When potassium lanthanum ferrocyanide (KLaFe(CN)$_6$) (space group P-31c, #163) is calculated with r2SCAN, the band-gap shift per unit pressure is 113 meV/GPa, the theoretical V(dE_g/dV) is -3.43 eV, the theoretical change in the smallest direct energy gap per unit volumetric strain is -3.42 eV and the bulk modulus B is 30.4 GPa. When BiRbCs$_2$F$_6$ (space group Fm-3m, #225) is calculated with r2SCAN, the band-gap shift per unit pressure is -1.2 meV/GPa, the theoretical V(dE_g/dV) is 0.04 eV, the theoretical change in the smallest direct energy gap per unit volumetric strain is -0.75 eV and the bulk modulus B is 30.5 GPa. When CoNbO4 (space group C2/m) is calculated with r2SCAN+U, the band-gap shift per unit pressure is 2.0 meV/GPa, the theoretical V(dE_g/dV) is -0.39 eV, the theoretical change in the smallest direct energy gap per unit volumetric strain is -0.39 eV and the bulk modulus B is 193 GPa. We ran r2SCAN+U on VSc$_2$MnO$_6$ (space group P1, #1) and found that its band-gap shift per unit pressure is -18.4 meV/GPa, its theoretical V(dE_g/dV) is 3.12 eV, its theoretical change in the smallest direct energy gap per unit volumetric strain is 3.21 eV, its logarithmic volume derivative of the magnetic moment is 0.13 and its bulk modulus B is 169 GPa. When MoSr$_3$O$_6$ (space group R-3, #148) is calculated with r2SCAN, the band-gap shift per unit pressure is 16.7 meV/GPa, the theoretical V(dE_g/dV) is -1.70 eV, the theoretical change in the smallest direct energy gap per unit volumetric strain is -1.72 eV and the bulk modulus B is 102 GPa. We ran r2SCAN on potassium hexafluoroniobate(V) (KNbF$_6$) (space group P4$_2$/mcm, #132) and found that its band-gap shift per unit pressure is 0.4 meV/GPa, its theoretical V(dE_g/dV) is -0.01 eV, its theoretical change in the smallest direct energy gap per unit volumetric strain is 0.12 eV and its bulk modulus B is 21.9 GPa. When argyrodite Li$_6$O$_5$PBr is calculated with r2SCAN, the band-gap shift per unit pressure is 98.4 meV/GPa, the theoretical V(dE_g/dV) is -6.35 eV, the theoretical change in the smallest direct energy gap per unit volumetric strain is -6.35 eV and the bulk modulus B is 64.5 GPa. We ran r2SCAN+rVV10 on C2H9Ag2N2S3Sb (space group Pc) and found that its band-gap shift per unit pressure is -5.8 meV/GPa, its theoretical V(dE_g/dV) is 0.15 eV, its theoretical change in the smallest direct energy gap per unit volumetric strain is 1.32 eV and its bulk modulus B is 26.3 GPa. We ran r2SCAN+U on IrFe$_2$Ba$_3$O$_9$ (space group P-3m1, #164) and found that its band-gap shift per unit pressure is -6.8 meV/GPa, its theoretical V(dE_g/dV) is 0.96 eV, its theoretical change in the smallest direct energy gap per unit volumetric strain is 0.96 eV, its logarithmic volume derivative of the magnetic moment is 0.03 and its bulk modulus B is 141 GPa. When Pb$_4$Rb$_2$O$_7$ (space group P-1, #2) is calculated with r2SCAN, the band-gap shift per unit pressure is 27.8 meV/GPa, the theoretical V(dE_g/dV) is -1.04 eV, the theoretical change in the smallest direct energy gap per unit volumetric strain is -1.01 eV and the bulk modulus B is 37.5 GPa. When PtCuSr$_3$O$_6$ (space group C2/c, #15) is calculated with r2SCAN, the band-gap shift per unit pressure is -2.8 meV/GPa, the theoretical V(dE_g/dV) is 0.30 eV, the theoretical change in the smallest direct energy gap per unit volumetric strain is 0.29 eV, the logarithmic volume derivative of the magnetic moment is 0.15 and the bulk modulus B is 107 GPa. When Ag$_3$NaO$_2$ (space group Ibam, #72) is calculated with r2SCAN, the band-gap shift per unit pressure is 8.1 meV/GPa, the theoretical V(dE_g/dV) is -0.55 eV, the theoretical change in the smallest direct energy gap per unit volumetric strain is -0.55 eV and the bulk modulus B is 67.7 GPa.